First-principles data

Q: What does r2SCAN meta-GGA give for Pb2SeTe (R-3m)?
A: The energy relative to the Imma order is -13.73 meV/atom.

Task: estimate the LAK result for SnPtS4 (P-4m2) (remark: doubtful: it includes the strain energy of another functional's geometry).
Answer: energy relative to the Imma order -5.334 meV/atom